Calculated properties

BaCoAl$_4$ (space group Pmma) | r2SCAN | imaginary part of the interband dielectric function at 0.5 eV 32 | imaginary part of the interband dielectric function at 0.75 eV 24 | imaginary part of the interband dielectric function at 1 eV 23 | imaginary part of the interband dielectric function at 1.25 eV 23 | imaginary part of the interband dielectric function at 1.5 eV 20 | imaginary part of the interband dielectric function at 2 eV 20
Ni9Zn2Al (space group P4/mmm) | r2SCAN | imaginary part of the interband dielectric function at 3 eV 9.1 | imaginary part of the interband dielectric function at 5 eV 7.5
Ta$_2$V$_3$Ge (space group P6$_3$/mmc) | r2SCAN | imaginary part of the interband dielectric function at 0.5 eV 90 | imaginary part of the interband dielectric function at 0.75 eV 41 | imaginary part of the interband dielectric function at 1 eV 36 | imaginary part of the interband dielectric function at 1.25 eV 38 | imaginary part of the interband dielectric function at 1.5 eV 34 | imaginary part of the interband dielectric function at 2 eV 26
Ba$_2$Ir$_2$Sn$_2$B (space group C2/m) | r2SCAN | imaginary part of the interband dielectric function at 0.5 eV 14 | imaginary part of the interband dielectric function at 0.75 eV 21 | imaginary part of the interband dielectric function at 1 eV 24 | imaginary part of the interband dielectric function at 1.25 eV 21 | imaginary part of the interband dielectric function at 1.5 eV 15 | imaginary part of the interband dielectric function at 2 eV 9.9